Computed values

formula; space group; functional; computed electronic band gap [eV]
Y2FeNiC; P4/mmm; HSE06; 0.0
Ti6WRu5; Immm, No. 71; r2SCAN; 0.0
MgHgS2; Pmc21; HSE06; 2.2
RbCoPuS3; Cmcm, No. 63; HSE06; 0.1
C14H42CdN4O16; C2, No. 5; HSE06; 6.2
Mn3Al2Si3; P-1, No. 2; HSE06; 0.0
Na2TlRuCl8; P2/m, No. 10; r2SCAN+rVV10; 0.6
Ti2CrPd; P4/mmm; r2SCAN; 0.0